Calculations on the gas-phase proton-transfer reaction Ta(CH3)3Cl2 + PH3 → Ta(CH3)2(PH2)Cl2 + CH4 with r²SCAN-D4//ωB97X-D3(BJ) (remark: the same calculation in ωB97M-V missed its lab check on transition metals' reaction enthalpies) yield an enthalpy change from reactants to products at 298 K of -48.9 kJ/mol.
With r²SCAN-D4//ωB97X-D3(BJ), we obtain for the ligand-exchange pathway from Ta(CH3O)2(CH3)3 + Al(CH3)3 to Ta(CH3O)(CH3)4 + Al(CH3O)(CH3)2 in the gas phase (remark: not checked against measurements) an enthalpy change from reactants to products at 298 K of 61.9 kJ/mol.
Calculations on the gas-phase abstraction AlF3 + GeH3 → AlF2 + GeH3F with CCSD(T)//ωB97X-D3(BJ) yield an enthalpy change from reactants to products at 298 K of 120.0 kJ/mol.
Calculations on the oxidative addition reaction RuCl4 + CH3CH2I → Ru(C2H5)Cl4I in the gas phase with r²SCAN-D4//ωB97X-D3(BJ) (ωB97X-V for some structures) (remark: the same calculation in ωB97M-V missed its lab check on transition metals' reaction enthalpies; a ground state's spin is unsure; spin-contaminated; a species has a lower, rearranged form; a species is a high-lying triplet, not what would really form) yield an enthalpy change from reactants to products at 298 K of 17.9 kJ/mol.
With r²SCAN-D4//ωB97X-D3(BJ), we obtain for the oxidative addition reaction RuCl2(CO)2 + HI → RuHCl2I(CO)2 in the gas phase (remark: the same calculation in ωB97M-V missed its lab check on transition metals' reaction enthalpies) an enthalpy change from reactants to products at 298 K of 17.6 kJ/mol.
Calculations on the gas-phase proton-transfer reaction Nb(CH3)3Cl2 + HCOOH → Nb(HCOO)(CH3)2Cl2 + CH4 with r²SCAN-D4//ωB97X-D3(BJ) (remark: the same calculation in ωB97M-V missed its lab check on transition metals' reaction enthalpies) yield an enthalpy change from reactants to products at 298 K of -145.2 kJ/mol.
With PW6B95-D3(BJ)//ωB97X-D3(BJ), we obtain for the gas-phase ligand exchange Ir(EtCp)(cod) + AlCl3 → Ir(cod)Cl + Al(EtCp)Cl2 (cod: 1,5-cyclooctadiene) (remark: not checked against measurements) an enthalpy change from reactants to products at 298 K of 141.0 kJ/mol.
With PBE0-D3(BJ)//ωB97X-D3(BJ), we obtain for the gas-phase proton-transfer reaction MoCl2I3 + HI → MoClI4 + HCl (remark: the same calculation in ωB97M-V missed its lab check on transition metals' reaction enthalpies) an enthalpy change from reactants to products at 298 K of -12.3 kJ/mol.
Calculations on the gas-phase proton-transfer reaction HfH2I2 + H2 → HfH3I + HI with PW6B95-D3(BJ)//ωB97X-D3(BJ) (remark: the same calculation in ωB97M-V missed its lab check on transition metals' reaction enthalpies) yield an enthalpy change from reactants to products at 298 K of 194.0 kJ/mol.
Calculations on the gas-phase protolysis Sn(CH3)4 + CH3C(O)OH → Sn(CH3C(O)O)(CH3)3 + CH4 with PW6B95-D3(BJ)//ωB97X-D3(BJ) yield an enthalpy change from reactants to products at 298 K of -95.3 kJ/mol.
Calculations on the gas-phase proton-transfer reaction W(NH2)2Cl4 + NH3 → W(NH2)3Cl3 + HCl with CCSD(T)//ωB97X-D3(BJ) (remark: the same calculation in ωB97M-V missed its lab check on transition metals' reaction enthalpies) yield an enthalpy change from reactants to products at 298 K of 6.5 kJ/mol.
With r²SCAN-D4//ωB97X-D3(BJ), we obtain for the gas-phase protolysis Rh(EtCp)(cod) + HCl → Rh(cod)Cl + EtCpH (EtCpH: 1-ethylcyclopentadiene, cod: 1,5-cyclooctadiene) (remark: the same calculation in ωB97M-V missed its lab check on transition metals' reaction enthalpies) an enthalpy change from reactants to products at 298 K of 75.1 kJ/mol.